DFT results

Task: estimate the PBEsol result for a neutral B vacancy (VB) (site 1 of 2) in huntite-type Al3TmB4O12 (40-atom cell, from the pure elements).
Answer: defect formation energy 11.38 eV

Task: estimate the TM result for neutral interstitial C in GeSi$_{7}$C$_{2}$ (No. 160) (30-atom cell, chemical potentials of the pure elements) (remark: doubtful: it includes the strain energy of another functional's geometry).
Answer: defect formation energy 1.80 eV

Task: estimate the PBEsol result for a neutral Mg monovacancy in intermetallic Ca$_{2}$Mg$_{6}$Y (No. 191) (27-atom cell, chemical potentials of the pure elements).
Answer: defect formation energy 1.11 eV

Q: What does SevenNet-l3i5 (machine-learned potential) give for the neutral O interstitial in intermetallic CaZnAl (No. 12) (36-atom cell, chemical potentials of the pure elements)?
A: The defect formation energy is -3.69 eV.

Q: What does PBEsol give for a neutral Cr-on-Hf antisite in intermetallic HfCrAl$_{6}$ (No. 123) (32-atom cell, chemical potentials of the pure elements) (remark: doubtful)?
A: The defect formation energy is 1.46 eV.

Q: What does MACE-MPA-0 (machine-learned potential) give for a neutral In-on-Ag antisite in intermetallic Au$_{2}$AgIn$_{2}$Sn (No. 115) (24-atom cell, chemical potentials of the pure elements)?
A: The defect formation energy is -0.49 eV.

Task: estimate the BEEF-vdW result for a neutral Te monovacancy (site 1 of 3) in a sheet of PdPtTe$_{3}$Se (24-atom cell, chemical potentials of the pure elements).
Answer: defect formation energy 1.09 eV

Q: What does SevenNet-0 (machine-learned potential) give for a neutral Sb-on-Ti antisite (13-fold site) in titanium vanadium antimonide (Ti$_{6}$VSb$_{2}$) (No. 189) (27-atom cell, chemical potentials of the pure elements)?
A: The defect formation energy is 0.77 eV.

Q: What does r2SCAN give for a neutral P monovacancy in Al$_{5}$PSb$_{4}$ (No. 82) (40-atom cell, chemical potentials of the pure elements) (remark: doubtful: the cell's symmetry or starting geometry may have kept it from a lower structure)?
A: The defect formation energy is 4.43 eV.

Task: estimate the PET-OMat-S+D3(BJ) (machine-learned potential) result for a neutral Ti vacancy in LaYTiO5 (P1) (32-atom cell, from the pure elements).
Answer: defect formation energy 14.81 eV

Q: What does PET-OMAD-S (machine-learned potential) give for a neutral Sb interstitial in In4PSb3 (R3m) (32-atom cell, from the pure elements) (remark: doubtful: a label or description may not fit the structure that was computed)?
A: The defect formation energy is 1.70 eV.

Q: What does r2SCAN give for a neutral In vacancy in Rh2PtIn (I4/mmm) (32-atom cell, from the pure elements)?
A: The defect formation energy is 2.88 eV.

Q: What does vdW-DF-C09 give for the neutral Li interstitial in silver thallium iodide (AgTlI$_{2}$) (No. 140) (32-atom cell, chemical potentials of the pure elements) (remark: doubtful: it includes the strain energy of another functional's geometry)?
A: The defect formation energy is -0.40 eV.

Task: estimate the PET-OMat-S (machine-learned potential) result for a neutral Rh monovacancy in intermetallic Ca$_{2}$RhIn$_{3}$ (No. 194) (36-atom cell, chemical potentials of the pure elements).
Answer: defect formation energy 1.58 eV

Q: What does WC give for a neutral Ge-on-Rh antisite in strontium rhodium iridium germanide (SrRhIrGe$_{2}$) (No. 119) (25-atom cell, chemical potentials of the pure elements) (remark: doubtful: it includes the strain energy of another functional's geometry)?
A: The defect formation energy is 2.35 eV.

Task: estimate the MACE-MPA-0 (machine-learned potential) result for a neutral Ga-on-Sb antisite (site 2 of 3) in AlGa$_{4}$As$_{2}$Sb$_{3}$ (No. 8) (30-atom cell, chemical potentials of the pure elements).
Answer: defect formation energy 0.75 eV

Task: estimate the SOGGA11 result for the neutral point defect V_B in monoclinic B1 Rh2 Zn1 (P21/m) (32-atom cell, from the pure elements) (remark: doubtful: it includes the strain energy of another functional's geometry).
Answer: defect formation energy 1.58 eV

Q: What does MACE-MPA-0 (machine-learned potential) give for a neutral Ni-on-In antisite (9-fold site) in intermetallic La$_{3}$NiIn$_{5}$ (No. 157) (27-atom cell, chemical potentials of the pure elements)?
A: The defect formation energy is 0.46 eV.

Task: estimate the r²SCAN-L result for the neutral H interstitial in strontium lanthanum silver selenide (SrLaAgSe$_{3}$) (No. 63) (36-atom cell, chemical potentials of the pure elements) (remark: doubtful: it includes the strain energy of another functional's geometry).
Answer: defect formation energy 1.94 eV

Task: estimate the r²SCAN+D3(BJ) result for a neutral S monovacancy (site 2 of 3) in Sn$_{5}$S$_{6}$Se$_{4}$ (No. 164) (45-atom cell, chemical potentials of the pure elements).
Answer: defect formation energy 1.84 eV

Task: estimate the PET-OMAD-S (machine-learned potential) result for a neutral Nb monovacancy in niobium vanadium phosphide (NbVP) (No. 157) (27-atom cell, chemical potentials of the pure elements).
Answer: defect formation energy 2.64 eV

Task: estimate the SevenNet-0 (machine-learned potential) result for a neutral F interstitial in Sc2IrBiO8 (Cmmm) (24-atom cell, from the pure elements) (remark: not the ground state).
Answer: defect formation energy -0.52 eV

Q: What does r2SCAN give for a neutral Ni monovacancy in intermetallic NiAl$_{5}$ (No. 140) (48-site supercell, μ_Ni at the Ni-rich limit)?
A: The defect formation energy is 2.87 eV.

Q: What does r²SCAN+SOC give for a neutral Se interstitial in La5Pb3Se (P63/mcm) (36-atom cell, from the pure elements) (remark: doubtful: it includes the strain energy of another functional's geometry)?
A: The defect formation energy is -1.57 eV.

Task: estimate the MACE-MPA-0 (machine-learned potential) result for a neutral Rh-on-Hf antisite in Hf3Rh2In3 (P31m) (48-atom cell, from the pure elements).
Answer: defect formation energy 1.04 eV

Q: What does r²SCAN+rVV10 give for a neutral N monovacancy in titanium vanadium nitride (TiVN) (No. 156) (27-atom cell, chemical potentials of the pure elements)?
A: The defect formation energy is 4.50 eV.

Q: What does PBEsol give for a neutral O monovacancy (site 6 of 6) in strontium lead titanium oxide (SrPbTi$_{2}$O$_{6}$) (No. 12) (40-atom cell, chemical potentials of the pure elements) (remark: doubtful: it relaxed to a cell whose proportions differ from the given one's by over 8%)?
A: The defect formation energy is 4.08 eV.

Task: estimate the r2SCAN result for a neutral Ge monovacancy (site 1 of 7) in Sn$_{2}$Ge$_{7}$C$_{3}$ (No. 8) (48-atom cell, chemical potentials of the pure elements).
Answer: defect formation energy 1.98 eV

Q: What does SevenNet-l3i5+D3(BJ) (machine-learned potential) give for a neutral As monovacancy (site 3 of 5) in Al$_{7}$As$_{5}$Sb$_{2}$ (No. 160) (42-atom cell, chemical potentials of the pure elements)?
A: The defect formation energy is 3.53 eV.

Task: estimate the PET-OMAD-S (machine-learned potential) result for the neutral point defect Ca_Ta in tetragonal Ca1 N1 O2 Ta1 (I4/mcm) (40-atom cell, from the pure elements).
Answer: defect formation energy 6.41 eV

Q: What does SCAN give for the neutral B interstitial in intermetallic Hf$_{3}$Ti$_{2}$Pt$_{3}$ (No. 193) (32-atom cell, chemical potentials of the pure elements) (remark: doubtful: it includes the strain energy of another functional's geometry)?
A: The defect formation energy is -0.52 eV.

Task: estimate the BLYP result for neutral interstitial H in HAlSO$_{5}$ (No. 15) (32-atom cell, chemical potentials of the pure elements) (remark: doubtful: it includes the strain energy of another functional's geometry).
Answer: defect formation energy 4.53 eV